Simulation summary

compound	system	method	remark	result
gaseous CF2I2	name: difluorodiiodomethane	r2SCAN-D4//ωB97X-D3(BJ)	this method's mean absolute error is over its lab check's limit	vertical IE 9.32 eV
gaseous HfEt(NMe2)3	name: tris(dimethylamido)(ethyl)hafnium	B2GP-PLYP-D3(BJ)//ωB97X-D3(BJ)	not checked against measurements	vertical IE 7.90 eV; adiabatic ionisation energy to the rearranged cation 7.09 eV